Simulation summary

HSE06 on r2SCAN geometries predicts that an O atom (bonded to 4 In; 3.71 Å from the defect) at an O vacancy (charge 0; the missing O was bonded to 3 In and 1 Ga; nearest metals In at 1.5 Å, In at 2.4 Å, Ga at 2.5 Å, In at 2.6 Å and In at 2.8 Å) in amorphous In-Ga oxide (In:Ga = 3:1) (remark: such values missed their lab check; a learned potential made the glass; it may ionize in a larger cell; includes a lasting rearrangement of the glass; the sign means little, as η is near 1) has an electric quadrupole coupling constant C_Q of the O-17 nucleus of 2.13 MHz.
r2SCAN gives an O atom (bonded to 1 Ga and 2 Zn; 3.81 Å from the defect) at interstitial H (charge -1; as H on metal; nearest metals Zn at 1.6 Å, Zn at 1.7 Å, Ga at 2.5 Å, Zn at 2.9 Å and Zn at 2.9 Å) in amorphous gallium-zinc oxide (1:2 Ga:Zn) (remark: such values missed their lab check; a learned potential made the glass; usually not the lowest form at this charge; includes a lasting rearrangement of the glass) an electric quadrupole coupling constant C_Q of the O-17 nucleus of 4.82 MHz and an asymmetry parameter η of the electric field gradient tensor of 0.40.
r2SCAN with semicore states gives an O atom (bonded to 3 In at 2.03 to 2.17 Å) in amorphous In-Ga-Zn-O (In:Ga:Zn = 4:1:1) (pristine structure from quench run 6) (remark: such values missed their lab check; a learned potential made the glass) an electric quadrupole coupling constant C_Q of the O-17 nucleus of 4.74 MHz.
LAK on r2SCAN geometries gives an O atom (neighbours Ga at 1.82 Å (which has 4 O), Ga at 1.86 Å (4 O), Zn at 1.91 Å (3 O); 3.62 Å from the defect) at an O vacancy (charge 0; the missing O was bonded to 2 Ga and 1 Zn; nearest metals Ga at 0.9 Å, Ga at 2.0 Å, Zn at 2.2 Å, Zn at 2.9 Å and Ga at 3.2 Å) in amorphous In-Ga-Zn-O (In:Ga:Zn = 2:3:1) (remark: such values missed their lab check; a learned potential made the glass; includes a lasting rearrangement of the glass) an electric quadrupole coupling constant C_Q of the O-17 nucleus of 4.97 MHz and an asymmetry parameter η of the electric field gradient tensor of 0.57.
r2SCAN gives an O atom (bonded to 3 In and 1 Zn; to 2 In and 2 Zn without the defect; 2.79 Å from the defect) at an O vacancy with one H 3.6 Å away (charge -1; as H on metal; the missing O was bonded to 1 In, 2 Ga and 1 Zn; the metals nearest to the vacant site are Ga at 1.3 Å, In at 1.7 Å, Zn at 2.7 Å, Ga at 3.1 Å and Zn at 3.3 Å) in amorphous In-Ga-Zn-O (In:Ga:Zn = 2:1:3) (remark: such values missed their lab check; a learned potential made the glass; metals trap two of the electrons, and in HSE06 such forms are almost never as stable as charge +1) an electric quadrupole coupling constant C_Q of the O-17 nucleus of 2.58 MHz and an asymmetry parameter η of the electric field gradient tensor of 0.49.
r2SCAN gives an O atom (bonded to 3 Ga; 2.71 Å from the defect) at an O vacancy with one H 3.2 Å away (charge -1; as H on metal; the missing O was bonded to 1 In and 2 Ga; the metals nearest to the vacant site are In at 1.7 Å, Ga at 1.7 Å, Ga at 2.2 Å, Ga at 2.6 Å and Ga at 3.5 Å) in amorphous In-Ga oxide (In:Ga = 1:1) (remark: such values missed their lab check; a learned potential made the glass; metals trap two of the electrons, and in HSE06 such forms are almost never as stable as charge +1; includes a lasting rearrangement of the glass) an electric quadrupole coupling constant C_Q of the O-17 nucleus of 5.58 MHz and an asymmetry parameter η of the electric field gradient tensor of 0.81.
r2SCAN predicts that an O atom (bonded to 1 Ga and 3 Zn; 2.77 Å from the defect) at interstitial H (charge +1; as a hydroxyl; nearest metals Zn at 2.3 Å, Zn at 2.3 Å, Zn at 2.4 Å, Zn at 2.6 Å and Zn at 2.9 Å) in amorphous gallium-zinc oxide (1:5 Ga:Zn) (remark: such values missed their lab check; a learned potential made the glass) has an electric quadrupole coupling constant C_Q of the O-17 nucleus of -3.19 MHz and an asymmetry parameter η of the electric field gradient tensor of 0.23.
LAK on r2SCAN geometries predicts that an O atom (bonded to 2 In and 2 Zn; 2.71 Å from the defect) at an O vacancy holding two H (charge 0; as two H on metals; the missing O was bonded to 4 In; nearest metals In at 1.9 Å, In at 2.1 Å, In at 2.4 Å, In at 2.6 Å and In at 3.4 Å) in amorphous indium-zinc oxide (2:1 In:Zn) (remark: such values missed their lab check; a learned potential made the glass; the sign means little, as η is near 1) has an electric quadrupole coupling constant C_Q of the O-17 nucleus of 2.90 MHz.
r2SCAN gives an O atom (bonded to 2 Ga and 1 Zn; 3.26 Å from the defect) at interstitial H (charge +1; as a hydroxyl; nearest metals Ga at 2.4 Å, In at 2.7 Å, Ga at 3.0 Å, Zn at 3.1 Å and Ga at 3.4 Å) in amorphous In-Ga-Zn oxide (In:Ga:Zn = 1:4:1) (remark: such values missed their lab check; a learned potential made the glass) an electric quadrupole coupling constant C_Q of the O-17 nucleus of 4.76 MHz and an asymmetry parameter η of the electric field gradient tensor of 0.41.
LAK on r2SCAN geometries predicts that an O atom (bonded to 2 In and 2 Zn; 2.77 Å from the defect) at an O vacancy (charge +2; the missing O was bonded to 2 In and 2 Zn; nearest metals Zn at 2.2 Å, In at 2.5 Å, Zn at 2.6 Å, In at 2.6 Å and Zn at 3.3 Å) in amorphous indium-zinc oxide (1:2 In:Zn) (remark: such values missed their lab check; a learned potential made the glass) has an electric quadrupole coupling constant C_Q of the O-17 nucleus of -1.97 MHz.
LAK on r2SCAN geometries predicts that an O atom (bonded to 2 In and 1 Ga; 2.33 Å from the defect) at an O vacancy (charge +2; the missing O was bonded to 2 In and 1 Ga; nearest metals Ga at 2.1 Å, In at 2.2 Å, In at 2.4 Å, Ga at 2.9 Å and Ga at 3.4 Å) in amorphous indium-gallium oxide (1:2 In:Ga) (remark: such values missed their lab check; a learned potential made the glass) has an electric quadrupole coupling constant C_Q of the O-17 nucleus of 6.26 MHz.
r2SCAN predicts that an O atom (bonded to 4 In; 3.43 Å from the defect) at an O vacancy holding one H (charge -1; as H on metal; the missing O was bonded to 3 In; nearest metals In at 1.7 Å, In at 1.9 Å, In at 2.3 Å, Zn at 3.0 Å and In at 3.8 Å) in amorphous indium-zinc oxide (5:1 In:Zn) (remark: such values missed their lab check; a learned potential made the glass; it may ionize in a larger cell; metals trap two of the electrons, and in HSE06 such forms are almost never as stable as charge +1) has an electric quadrupole coupling constant C_Q of the O-17 nucleus of 1.63 MHz and an asymmetry parameter η of the electric field gradient tensor of 0.07.